compound & space group & system & method & remark & zinc-67 nuclear quadrupole coupling constant (NQCC) [MHz] \\
\hline
MgO & Fm-3m & Zn on Mg's site, charge +1, spin 1/2, about D2h symmetry, nucleus: Zn with 6 O at 2.02 to 2.13 Å, part of the defect, 2.02 Å from the atom with the most spin & r²SCAN on HSE06 geometries & the sign means little, as η is near 1 & -18.1 \\